DFT results

Task: estimate the SCAN result for AgCuAl<sub>2</sub>S<sub>4</sub> (No. 121) (+1.5% biaxial strain in the (001) plane, other dimensions held).
Answer: average electron effective mass 0.24 mₑ

Task: estimate the r2SCAN meta-GGA result for TiSnPt2S8 (C2/m) (+1.6% uniaxial strain along [001], other dimensions held).
Answer: average electron effective mass 0.41 mₑ

Q: What does rVV10 give for C4H4O2 (P-1) (remark: doubtful)?
A: The average electron effective mass is 3.46 mₑ.

Q: What does r2SCAN meta-GGA give for SrCaPd2O6 (Amm2) (-2.4% uniaxial strain along [010]) (remark: doubtful)?
A: The average electron effective mass is 1.42 mₑ.